| crystal | space group | case | method | result |
|---|---|---|---|---|
| monoclinic ScAl₇N₈ | Cm | Re_Sc, alloy with ordered site occupancies | DD-RSH-CAM | minimum Re–N interatomic distance in charge state -2 1.83 angstrom; displacement of Re from the lattice site in charge state -2 0.72 angstrom |
| orthorhombic Si₂ON₂ | Cmc2₁ | Re_Si | hybrid DFT (HSE06) | minimum Re–N interatomic distance in charge state -4 1.77 angstrom; displacement of Re from the lattice site in charge state -4 0.55 angstrom |
| wurtzite AlN | P6₃mc | Re_Al | DD-RSH-CAM | minimum Re–N interatomic distance in charge state +1 1.91 angstrom; displacement of Re from the lattice site in charge state +1 0.26 angstrom; minimum Re–N interatomic distance in charge state 0 1.99 angstrom; displacement of Re from the lattice site in charge state 0 0.37 angstrom; minimum Re–N interatomic distance in charge state -1 2.11 angstrom; displacement of Re from the lattice site in charge state -1 0.11 angstrom |